First-principles data

Calculations on a C atom occupying an O lattice site (C_O) in rhombohedral YOF (space group R3̄m) with HSE yield a d_min(C–O), q = +6 of 1.26 Å, an off-centre displacement of the C atom at charge +6 of 1.94 Å, a d_min(C–O), q = +4 of 1.30 Å, an off-centre displacement of the C atom at charge +4 of 1.09 Å, a d_min(C–O), q = +2 of 1.34 Å and an off-centre displacement of the C atom at charge +2 of 0.30 Å.

Calculations on a Ti atom occupying a Zr lattice site (Ti_Zr) in ordered Hf₀.₅Zr₀.₅O₂ (space group Cmmm) with HSE (remark: less sure for a partly filled d or f shell; the host's gap may be too narrow; this method missed its lab check) yield a (0/-1) CTL above the VBM of 3.58 eV and a (0/-1) CTL below the CBM of 1.74 eV.

Calculations on an interfacial Si dangling bond (O₂Si back-bonds) at the Si(001)/SiO₂ interface, structural model 2 (0.9 Å into the amorphous SiO2 from interface 1, total charge +1, reaction: Si-H → bare Si + H in a nearby bond) with HSE (remark: one path at one site in one model; this method missed its lab check) yield an energy of the transition state relative to the neutral passivated site alone and a hole at the valence edge of Si of 2.76 eV and an energy of the final state relative to the neutral passivated site alone and a hole at the valence edge of Si of 2.18 eV.

Calculations on the oxidative addition PtCl₂(CO)(g) + H₂O(g) → PtH(OH)Cl₂(CO)(g) with PW6B95-D3(BJ)//ωB97X-D3(BJ) (remark: the same calculation in ωB97M-V missed its lab check on activation energies) yield an enthalpy of the singlet transition state relative to the separated reactants at 298 K of 89.2 kJ/mol.

With r²SCAN with a full core hole, we obtain for an O atom (neighbours Zn at 1.91 Å (which has 4 O), Zn at 2.06 Å (5 O), In at 2.09 Å (5 O), In at 2.28 Å (6 O)) in InGaZnO₄ in the amorphous phase (pristine structure from quench run 6, 1 eV line broadening, absolute energy scale set by the measured peak of ZnO) (remark: not checked against measurements; a learned potential made the glass) an oxygen K-edge photoabsorption cross section at peak 1 of 4 of 1.13 Mb, an O K-edge XANES peak height (absolute cross section, 2nd of 4 peaks) of 0.61 Mb, an oxygen K-edge X-ray absorption cross section at peak 3 of 4 of 0.64 Mb and a σ_abs at the 4th of 4 O K-edge maxima of 0.64 Mb.

Calculations on Mo(CO)6 adsorbed on a full inhibitor layer of 2,2,6,6-tetramethyl-3,5-heptanedione (enol) (bound by Hthd → C11H19O2* + ½ H2; 1.3 per nm²) on bare W(110) (1.48 nm² cell, gas at 10 Pa) with transition-state theory on rev-vdW-DF2//r²SCAN+rVV10 (remark: not checked against measurements; it binds more strongly between the inhibitors; its electronic state is in doubt; with estimated vibrations) yield a log10 θeq of the intact molecule at 250 °C, neglecting reactions of -9.3.

Calculations on a hydroxyl's O at an O vacancy holding two H (charge +2) in amorphous In-Ga-Zn oxide (In:Ga:Zn = 3:1:1) with HSE06 on r²SCAN geometries (remark: such values missed their lab check; a learned potential made the glass) yield a mean absolute ¹⁷O NQCC (C_Q) of 4 oxygen sites of 5.52 MHz, a min abs(C_Q) of ¹⁷O over 4 sites of 4.83 MHz, a maximum magnitude of the ¹⁷O quadrupolar coupling constant C_Q over 4 sites of 6.24 MHz and a 1σ variation over 4 sites in the unsigned ¹⁷O NMR quadrupolar coupling C_Q of 0.70 MHz.

With RPBE on r²SCAN+rVV10 geometries, we obtain for tetragonal (P4mm) BaTiO₃(001) sandwiched between short-circuited Pt(001) electrodes (17 cation planes thick, ending in TiO2, fcc Pt strained to fit the film, abrupt single-domain model) (remark: not checked against measurements; carriers spilled into the film in r2SCAN+rVV10, so barriers and fields reflect a pinned band edge, not the interface) an electric field across the film thickness (negative when opposing the polarisation) of -1.7 MV/cm.

Calculations on a free pair of neutral chromium and iridium atoms (lowest-energy state found, with respect to the isolated atoms) with scalar-relativistic CCSD(T) (remark: not checked against measurements) yield an interaction energy at a separation of 0.4 Å of 4618.9 eV, an interaction energy at a separation of 0.45 Å of 3228.3 eV, an interaction energy at a separation of 0.5 Å of 2322.0 eV, an interaction energy at a separation of 0.6 Å of 1266.5 eV, an interaction energy at a separation of 0.7 Å of 700.1 eV and an interaction energy at a separation of 0.8 Å of 394.4 eV.

With scalar-relativistic r²SCAN, we obtain for an isolated pair of neutral Ti and Ge atoms (lowest electronic state found, the interaction energy over the bare nuclei's repulsion) (remark: not checked against measurements) a V(r)/[Z₁Z₂e²/(4πε₀r)] at a separation of 0.6 Å of 0.0390, a V(r)/[Z₁Z₂e²/(4πε₀r)] at a separation of 0.7 Å of 0.0270 and a V(r)/[Z₁Z₂e²/(4πε₀r)] at a separation of 0.8 Å of 0.0195.

Calculations on a C atom occupying a Mg lattice site (C_Mg) in MgO (space group Fm3̄m) (charge state +2, off-center C, free-carrier scattering neglected, defect concentration 1×10²⁰ cm⁻³, 300 K, RTA) with HSE06 (partly with r²SCAN force constants) + T-matrix and Boltzmann transport (remark: the same calculation in r2SCAN missed its lab check on dopants that give free carriers; the defect's scattering is probably a little low) yield a frequency at which the cumulative κL reaches 50% of its total of 4.8 THz and a phonon mean free path ℓ at which the normalised accumulated κ is 50% of 32 nm.

Calculations on the reaction Sn* + PMe3(g) → Sn(PMe3)* at a top Sn atom (originally bonded to 6 F) on (001)-oriented SnF₄ surface (surface area of 1.65 nm² per cell) with HSE06-D3(BJ)//r²SCAN+rVV10 (remark: not checked against measurements; a state may be metastable) yield an energy of reaction for ligand uptake of -2.40 eV.

With RPBE//r²SCAN+rVV10, we obtain for the reaction SiH2Cl2(g) → SiHCl2* + H* (dissociative adsorption; SiHCl2 goes to the C atom and H to the Si atom) at the two atoms of one dimer (bare Si and bare C) on clean Si(001)-2×1 (2.36 nm² cell) (remark: not checked against measurements) an energy of adsorption before reaction, with negative values for bound states of 0.31 eV and a product energy referenced to the separated reactants of -1.61 eV.

With r²SCAN-D4//PBE0-D3(BJ), we obtain for the gas-phase reaction TiCl3(OPh) → TiCl3 + OPh (remark: not checked against measurements) a reaction enthalpy for bond cleavage at 298 K of 332.2 kJ/mol.

With optB88-vdW//rev-vdW-DF2, we obtain for H₂* dissociation to 2 H* on Ru(0001) pre-covered with 11.8 O atoms/nm² (in-plane cell area 1.02 nm²) (remark: the same calculation in rev-vdW-DF2 missed its lab check on clean surfaces' barriers) a reverse barrier height, Eb,rev, from products at infinite separation on the surface of 0.44 eV and a transition-state energy relative to the gas-phase reactant of 0.30 eV.

With HSE, we obtain for Sr on Hf's site in monoclinic HfO2 (space group P21/c) (net spin 2 μB at charge +2 and 1 μB at charge +1, in a metastable form at charge +2) (remark: such energies were too low in their lab check) a vertical PL energy, conduction band electron captured by the defect at q = +2 of 4.00 eV.

Calculations on the gas-phase reaction e + GeBrI → GeI + Br⁺ + 2e with ωB97M-V//ωB97X-D3(BJ) (remark: not checked against measurements) yield a thermochemical threshold at 0 K of 14.98 eV.

With r²SCAN+rVV10, we obtain for a free-standing (011) film of 7 cation layers cut from polar orthorhombic (Pca21) ZrO2 (polar axis c, bare) (remark: not checked against measurements; it may have no barrier to the lower form; only metastable) an average bond length of 2-fold coordinated O at the positive polar surface of 2.02 Å, an average q_Bader of O bound to 2 cations (P+ face) of -1.29 e, an average bond length of 3-fold coordinated O at the positive polar surface of 2.15 Å and an average q_Bader of O bound to 3 cations (P+ face) of -1.33 e.

With rev-vdW-DF2//r²SCAN+rVV10, we obtain for CH₄ on the bare InP(110) surface (intact molecule, surface coverage 0.68 nm^-2) (remark: the same calculation in r2SCAN+rVV10 missed its lab check) an adsorption energy, defined as E(adsorbate/surface) − E(surface) − E(free adsorbate) of -0.16 eV.

With harmonic transition-state theory on optB88-vdW//rev-vdW-DF2, we obtain for the reaction MoH2Cp2* → MoH2(cyclo[CCHCHCHCH])(Cp)* + H* on Mo(110) precovered with 11.4 NH per nm² (in-plane cell area 1.75 nm²) (remark: the same calculation in rev-vdW-DF2 missed its lab check on clean surfaces' barriers; it may split as it lands; the layer rearranges into a higher form than its reference, and a lower one may exist; the barrier may be too low, as DFT didn't follow the whole path; may be too fast, as any rise to the separated fragments isn't counted) a 200 °C forward rate constant, log10(k/s⁻¹) of -3.4, a 300 °C forward rate constant, log10(k/s⁻¹) of -0.7 and a 400 °C forward rate constant, log10(k/s⁻¹) of 1.3.

Calculations on adsorbed SiHF on Ir(211) with rev-vdW-DF2 (remark: this method missed its lab check; some starts fell apart, so it may be short-lived) yield a formation energy relative to HF(g), SiH₄(g) and H₂(g) of -3.18 eV.

With ωB97X-D3(BJ), we obtain for gaseous SiH3Br⁺ (doublet, cation of: bromosilane) a center-to-ligand d_min(Si–H) of 1.467 Å, a maximum centre-to-ligand Si–H distance of 1.480 Å, a Si–Br separation of 2.361 Å, a θ_min(Br–Si–H) of 92 deg, a ∠(Br–Si–H)_max of 103 deg and a θ_min(H–Si–H) of 117 deg.

With ωB97M-V//ωB97X-D3(BJ), we obtain for the gas-phase ion-pair formation e⁻ + TiCl3(SMe) → TiCl2(SMe)⁺ (rearranged) + Cl⁻ + e⁻ (remark: not checked against measurements) a thermochemical threshold at 0 K of 8.56 eV.

With r²SCAN, we obtain for (111) cleavage through a layer of interstitial H in Al (space group Fm3̄m) (1 H per 4 primitive in-plane unit cells (planar density 3.63 × 10¹⁴ cm⁻²), electrically neutral cell, cleaved between layers initially 2.30 Å apart, H on the relaxed fracture surface) a workfunction (of the face with H) of 3.97 eV.

With HSE06 ΔSCF on r²SCAN geometries, we obtain for an O atom (neighbours Ga at 1.84 Å (which has 4 O), In at 2.10 Å (6 O), In at 2.17 Å (6 O); 2.51 Å from the defect) at an O vacancy (charge 0; the missing O was bonded to 1 In and 2 Ga; nearest metals Ga at 1.5 Å, In at 1.9 Å, Ga at 2.4 Å, Ga at 2.7 Å and Ga at 3.5 Å) in amorphous indium gallium oxide with an atomic In:Ga ratio of 3:1 (remark: not checked against measurements; a learned potential made the glass) a ΔBE(O 1s) relative to the O mean in the defect-free film of -0.57 eV.

Calculations on an Al atom (bonded to F and 2 C, and to O of the surface) of intact adsorbed AlMe2F on hydroxylated alpha-phase Al₂O₃ (0001) with 15.3 × 10¹⁴ bridging OH groups per cm² (areal coverage of 0.73 per square nanometer) with r²SCAN ΔSCF on r²SCAN+rVV10 geometries (remark: its lab check passed, but had no case like this) yield a ΔBE(Al 2p3/2) vs. the substrate peak of 0.18 eV, an Al 2p3/2 core-level shift excluding final-state screening, relative to the same line of the substrate of -0.23 eV and a final-state term of ΔEB(Al 2p3/2) relative to the substrate peak of 0.41 eV.

With rev-vdW-DF2, we obtain for atomic iodine adsorbed as a layer on Co/Si-terminated CoSi(100) (in-plane cell area 1.17 nm²) (remark: not checked against measurements) an E_form per adsorbate (mean, 0.9 nm⁻², I2(g) reference) of -1.59 eV, an E_form per adsorbate (mean, 1.7 nm⁻², I2(g) reference) of -1.61 eV, an E_form per adsorbate (mean, 2.6 nm⁻², I2(g) reference) of -1.60 eV, an E_form per adsorbate (mean, 3.4 nm⁻², I2(g) reference) of -1.61 eV, an E_form per adsorbate (mean, 4.3 nm⁻², I2(g) reference) of -1.61 eV and an E_form per adsorbate (mean, 5.1 nm⁻², I2(g) reference) of -1.62 eV.

Calculations on the etch step (*N)2SiF2 + HF(g) + NH3(g) → (*N)SiF3 + *NH + NH3(g) (HF breaking the Si-N back bond, with NH3 as the proton's relay; once the site has reacted with 1 HF; the site also has a dative bond to *NH2) on β-Si₃N₄(0001) with OH and NH coverages of 6.0 and 6.0 nm⁻² (simulation cell of 1.50 nm²) with rev-vdW-DF2//r²SCAN+rVV10 (remark: not checked against measurements; the surface is metastable, as it has a lower form) yield an overall reaction energy (isolated reactants to isolated products) of -0.68 eV and a reaction energy from separated reactants to adsorbed products of -1.30 eV.

Calculations on the gas-phase dissociative electron attachment e⁻ + SiH2(iBu) → SiH2 + iBu⁻ with ωB97M-V//ωB97X-D3(BJ) (remark: not checked against measurements) yield a thermochemical threshold at 0 K of 2.46 eV.

With CCSD(T)//PBE0-D3(BJ), we obtain for the gas-phase reaction InEt3 + NH3 → InEt2(NH2) + C2H6 (remark: not checked against measurements; the barrier from the reactants' complex may be much higher) a Δ‡H (one step, 298 K, from separated reactants) of 63.7 kJ/mol.

Calculations on MoBr₃_ads → MoBr₂_ads + Br_ads on silicon-terminated tetragonal MoSi₂(112) with harmonic transition-state theory on optB88-vdW//rev-vdW-DF2 (remark: the same calculation in rev-vdW-DF2 missed its lab check on barriers) yield a 200 °C forward rate constant, log10(k/s⁻¹) of 11.5, a 300 °C forward rate constant, log10(k/s⁻¹) of 11.6, a 400 °C forward rate constant, log10(k/s⁻¹) of 11.7 and a log10 of the site-normalized backward rate constant in s⁻¹ at unit coverages, 300 °C of 8.2.

Calculations on a Ga atom (bonded to 4 O at 1.79 to 1.87 Å) in amorphous InGaZnO_x (In/Ga/Zn molar ratio 2/2/1) (defect-free, melt-quenched sample 4) with HSE06 on r²SCAN geometries (remark: such values missed their lab check; a learned potential made the glass; the sign means little, as η is near 1) yield a ⁷¹Ga NMR quadrupolar coupling parameter C_Q of -17.7 MHz.